Simulation summary

With DFT (PBEsol), we obtain for the (100) rutile tungsten(IV) oxide surface (5.0 Å film) a surface energy of 2.02 J/m2.